Simulation summary

Calculations on the reaction O-SiH3* + H → O-SiH2* + H2 (hydrogen abstraction by a radical; following O-H* + SiH3(NiPr2) → O-SiH3* + HNiPr2; the grafted Si is bonded to one O of the surface) on α-cristobalite SiO2(101) surface with 4.9 single silanol groups/nm² (1.63 nm² cell) with HSE06-D3(BJ)//r²SCAN+rVV10 (remark: not checked against measurements) yield an E(TS) − E(adsorbed reactants) of 0.03 eV, an energy of the transition state with respect to the infinitely separated reactants of -0.01 eV, an activation barrier for the reverse reaction, starting from the adsorbed products of 0.60 eV and an overall energy barrier including desorption (largest rise from any state to a subsequent one) of 0.09 eV.

With optB88-vdW//r²SCAN+rVV10, we obtain for the reaction O-H* + Hf(NO3)4 → O-Hf(NO3)3* + HNO3 on Mo native oxide, modeled as a-MoO3 with 4.1 OH/nm² (1.46 nm² cell) (remark: r2SCAN+rVV10 missed its lab check on barriers; one patch of a glass that a learned potential made) an ETS − EIS, with the adsorbed state as initial state (IS) of 0.56 eV and an apparent activation energy relative to the separated reactants of -0.81 eV.

With HSE06-D3(BJ)//r²SCAN+rVV10, we obtain for the etch step (*Ge)2(*SiH)SiF + HF(g) → (*Ge)(*SiH)SiF2 + *GeH (HF breaking the Si-Ge back bond; Ge in place of two of the site's Si neighbours) on H-terminated Si(100)-(2×1), one H per dimer atom (1.18 nm² cell) (remark: r2SCAN+rVV10 missed its lab check on barriers) a forward activation barrier starting from the adsorbed reactant of 1.62 eV, an ETS relative to the separated reactants of 1.31 eV and an Eb,rev of 1.84 eV.

Calculations on the reaction O-H* + SiH2(NEt2)2 → O-SiH2(NEt2)* + HNEt2 (first ligand exchange) on Ge(100)-(2×1):OH,H with one OH and one H per dimer and the OH groups aligned along one side of the row (1.28 nm² cell) with ωB97M-V//r²SCAN+rVV10 (remark: r2SCAN+rVV10 missed its lab check on barriers; crowded by its periodic images) yield a surface reaction barrier from the adsorbed reactant, E_act of 0.53 eV, a TS energy vs. separated reactants of -0.37 eV, an Ea,rev (from adsorbed products) of 1.06 eV and an overall energy barrier including desorption (largest rise from any state to a later one) of 0.53 eV.

Calculations on the reaction N-H* + SiMe3(NHSiMe3) → N-SiMe3* + SiMe3(NH2) (SiMe3(NHSiMe3) = hexamethyldisilazane) on amorphous Si3N4 with 4.3 NH2 and 4.3 NH per nm² (1.16 nm² cell) with ωB97M-V//r²SCAN+rVV10 (remark: r2SCAN+rVV10 missed its lab check on barriers; its edge-sharing tetrahedra may be unusually reactive; one patch of a glass that a learned potential made; the slab has a lower form) yield an ETS − EIS, with the adsorbed state as initial state (IS) of 1.87 eV and an apparent activation energy relative to the separated reactants of 0.98 eV.

Calculations on the reaction C4H7O2* + H* → nPrCOOH at a full inhibitor layer of butanoic acid (bound by nPrCOOH + OH* → C4H7O2* + H2O; 5.0 per nm²) on amorphous HfO2 with 6.7 OH/nm² (1.19 nm² cell) with r²SCAN+rVV10 (remark: this method missed its lab check on layers' densities and losses; one patch of a glass that a learned potential made) yield a reaction barrier of 1.41 eV, a ΔEr (products adsorbed on the surface) of 1.40 eV, a reaction energy to the separated products of 2.61 eV and a reaction energy for desorption of the gaseous product of 1.20 eV.

Calculations on the reaction H* + H* → H2(g) (recombinative desorption) at two neighbouring top atoms (B-H and Ga-H) on hydrogen-covered GaN(0001) (H on three top atoms in four, 1.05 nm² cell) with r²SCAN+rVV10 (remark: this method missed its lab check on barriers) yield an activation energy Ea of 2.12 eV and an Ea,rev (from adsorbed products) of 0.40 eV.

Calculations on the reaction BuPO3H2 → C4H10O3P* + H* (by C-H scission; BuPO3H2 = butylphosphonic acid) on bare Ru(0001) (1.01 nm² cell) with r²SCAN+rVV10 (remark: this method missed its lab check on barriers; crowded by its periodic images) yield an ETS − EIS, with the adsorbed state as initial state (IS) of 0.60 eV and an apparent activation energy relative to the separated reactants of -1.18 eV.

With RPBE//r²SCAN+rVV10, we obtain for the reaction PH3(g) + H* → PH2* + H2(g) (exchange with a surface group; the two bonds swap partners) at a surface Si atom on Si(001)-(2×1)-H surface, one P atom located just below the surface reaction site (2.36 nm² cell) (remark: not checked against measurements) a surface reaction barrier from the adsorbed reactant, E_act of 1.78 eV, a TS energy vs. separated reactants of 1.99 eV, an Ea,rev (from adsorbed products) of 2.02 eV and an overall energy barrier including desorption (largest rise from any state to a later one) of 1.99 eV.

Calculations on the reaction H* + H* → H2(g) (recombinative desorption) at two neighbouring atoms of a step's edge (Si-H and Si-H) on H-passivated 4H-SiC(000-1) surface with bilayer steps (2.62 nm² cell) with ωB97M-V//r²SCAN+rVV10 (remark: r2SCAN+rVV10 missed its lab check on barriers; a spin crossing wasn't calculated) yield an activation energy Ea of 3.66 eV, an Ea,rev (from adsorbed products) of 0.07 eV and an overall energy barrier including desorption (largest rise from any state to a later one) of 3.66 eV.

With optB88-vdW//r²SCAN+rVV10, we obtain for the reaction HfCp(NMe2)3 → Hf(C5H5)(NMe2)2* + NMe2* (HfCp(NMe2)3 = (cyclopentadienyl)tris(dimethylamido)hafnium) at a full inhibitor layer of ethanol (bound by EtOH → C2H5O* + ½ H2; 6.7 per nm²), less one molecule per cell, on bare W(110) (1.48 nm² cell) (remark: not checked against measurements; a higher saddle may lie on the way; an unconfirmed saddle; its electronic state is in doubt; the reference layer relaxed to a lower form) an ETS − EIS, with the adsorbed state as initial state (IS) of 3.60 eV.

Calculations on the etch step *Rh + *F → RhF(g) (the Rh is an adatom, and takes F from the terrace) on Rh(111) with its terrace covered by 1.0 F per nm² (0.99 nm² cell) with r²SCAN+rVV10 (remark: not checked against measurements; r2SCAN+rVV10's magnetism here may be an artefact; the saddle may be that of another motion) yield an energy barrier of 0.16 eV and a reverse activation barrier relative to the adsorbed products of 0.27 eV.

Calculations on the etch step (*Si)GeCl3 → *SiCl + GeCl2(g) (GeCl2 leaving; once the site has reacted with 2 Cl2) on Si0.5Ge0.5(100)-(2×1) with its dimer atoms each bearing one Cl (at a site where one Ge atom starts bonded to Cl at 2.17, Cl at 2.17, Cl at 2.17, Si at 2.52 Å, 1.22 nm² cell) with HSE06-D3(BJ)//r²SCAN+rVV10 (remark: r2SCAN+rVV10 missed its lab check on barriers; includes the strain of a crowded layer; one random arrangement of the alloy) yield a forward activation barrier from an intermediate state of 0.21 eV, a reverse activation barrier relative to the adsorbed products of 0.91 eV and an overall barrier including desorption (largest rise from any state to a later one) of 0.50 eV.

Calculations on the ligand transfer Cl* + Hhfac → hfac* + HCl, which hands hfac to a top Mg atom (originally bonded to 5 Cl) on MgCl2(10-14) (1.56 nm² cell) with HSE06-D3(BJ)//r²SCAN+rVV10 (remark: r2SCAN+rVV10 missed its lab check on barriers; a higher saddle may lie on the way; a lower path may exist; the barrier may be largely the molecule's release from another site; the saddle may be that of another motion) yield a forward activation barrier starting from the adsorbed reactant of 0.84 eV, an ETS relative to the separated reactants of 0.11 eV, a reverse activation barrier relative to the adsorbed products of 0.13 eV and an overall barrier including desorption (largest rise from any state to a later one) of 0.89 eV.

With ωB97M-V//r²SCAN+rVV10, we obtain for the etch step *AsH + HBr(g) → Br (on 2 Ga) + *AsH-H (HBr splitting its H-Br bond) on GaAs(100)-(2×2), ending in As dimers with one H each (1.28 nm² cell) (remark: not checked against measurements) a forward activation barrier starting from the adsorbed reactant of 0.93 eV, an ETS relative to the separated reactants of 0.60 eV, an Eb,rev of 1.51 eV and an overall activation energy, taken as the largest climb from any state to a later one of 0.93 eV.

Calculations on the reaction ethanedithiol → C2H5S2* + H* (by S-H scission, with the H going to the surface's N; ethanedithiol = 1,2-ethanedithiol) on TiN (100), bare (1.16 nm² cell) with r²SCAN+rVV10 (remark: this method missed its lab check on barriers; its electronic state is in doubt) yield an ETS − EIS, with the adsorbed state as initial state (IS) of 0.16 eV.

With RPBE//r²SCAN+rVV10, we obtain for the etch step *MoOF + *F → MoOF2(g) (the Mo is an adatom, and takes F from the terrace) on Mo(110) with its terrace covered by 0.9 F per nm² (1.12 nm² cell) (remark: not checked against measurements) an energy barrier of 0.66 eV and a reverse activation barrier relative to the adsorbed products of 0.35 eV.

With r²SCAN+rVV10, we obtain for the reaction Hf(NEtMe)4 → Hf(NEtMe)3* + NEtMe* (dissociative adsorption) on pristine wurtzite ZnO(10-10) (1.34 nm² cell) (remark: this method missed its lab check on barriers; a higher saddle may lie on the way; a lower path may exist; crowded by its periodic images; other bonds change too; the saddle covers only a later part of the step) a surface reaction barrier from the adsorbed reactant, E_act of 0.58 eV, a TS energy vs. separated reactants of -3.35 eV and an Eb,rev from an intermediate state of 0.49 eV.

Calculations on the reaction InMe3 → InMe2* + Me* (dissociative adsorption) on bare α-Al2O3(0001) (1.37 nm² cell) with r²SCAN+rVV10 (remark: this method missed its lab check on barriers; no saddle was found) yield an activation barrier (from the start of the path) of 0.00 eV.

With HSE06-D3(BJ)//r²SCAN+rVV10, we obtain for the reaction O-H* + AlMe2Cl → O-AlMeCl* + CH4 (first ligand exchange) on hydroxyl-covered (0001) face of hexagonal La2O3 with an areal density of 10.0 OH nm⁻² (1.20 nm² cell) (remark: r2SCAN+rVV10 missed its lab check on barriers; a higher saddle may lie on the way; a lower path may exist) a surface reaction barrier from the adsorbed reactant, E_act of 0.94 eV, a TS energy vs. separated reactants of -2.08 eV and an Ea,rev (from adsorbed products) of 2.01 eV.

With rev-vdW-DF2//r²SCAN+rVV10, we obtain for the reaction N-H* + HfCp2Me2 → N-Hf(C5H5)2Me* + CH4 (HfCp2Me2 = bis(cyclopentadienyl)dimethylhafnium) on AlN(0001) surface terminated by NH2 on three quarters of the top Al and by NH3 on the remaining quarter (1.00 nm² cell) (remark: r2SCAN+rVV10 missed its lab check on barriers; a higher saddle may lie on the way; an approximate top, which may be no true saddle; the polar slab has an unscreened field; the saddle may be that of another motion) an ETS − EIS, with the adsorbed state as initial state (IS) of 2.25 eV and an apparent activation energy relative to the separated reactants of 1.66 eV.

With HSE06-D3(BJ)//r²SCAN+rVV10, we obtain for the reaction Te (adatom) + Ge (top layer) → Te (top layer) + Ge (adatom) (an adatom's exchange into the top layer) on clean Si(001)-2×1 terminated by a monolayer of Ge (2.36 nm² cell) (remark: not checked against measurements) an activation energy Ea of 0.94 eV, an energy barrier of the reverse step of 1.27 eV and an overall reaction barrier, maximum energy rise from any state to a subsequent state of 1.04 eV.

Calculations on the reaction Ru(cymene)(chd) → C16H21Ru* + H* (by C-H scission; Ru(cymene)(chd) = (1,3-cyclohexadiene)(p-cymene)ruthenium) on clean C54-TiSi2(001) (1.57 nm² cell) with rev-vdW-DF2//r²SCAN+rVV10 (remark: r2SCAN+rVV10 missed its lab check on barriers; a higher saddle may lie on the way; the adsorbed molecule has a nearly broken bond; the slab has a lower form) yield an ETS − EIS, with the adsorbed state as initial state (IS) of 0.37 eV.

Calculations on the ligand transfer F* + TiCl4 → Cl* + TiFCl3, which hands Cl to a top La atom (originally bonded to 9 F) on (0001) facet of LaF3 (1.33 nm² cell) with HSE06-D3(BJ)//r²SCAN+rVV10 (remark: r2SCAN+rVV10 missed its lab check on barriers; a higher saddle may lie on the way; other bonds change too; the saddle may be that of another motion) yield a forward activation barrier starting from the adsorbed reactant of 0.34 eV, an ETS relative to the separated reactants of -1.09 eV, a reverse activation barrier relative to the adsorbed products of 0.68 eV and an overall barrier including desorption (largest rise from any state to a later one) of 1.33 eV.